crystal, case, method, mean W-O bond length [Å], mean W-N bond length [Å], shortest intermolecular O-H contact [Å], shortest intermolecular C-H contact [Å], shortest intermolecular O-C contact [Å], shortest intermolecular W-C contact [Å]
solid W(C6H9N2O)2O2 (C6H9N2O has SMILES CC(C)([O-])n1cccn1), "molecular crystal, space group Cc, 2 formula units per primitive cell, hypothetical packing copied from the Mo analogue", rev-vdW-DF2, 1.860, 2.314, 2.15, 2.66, 3.05, 4.11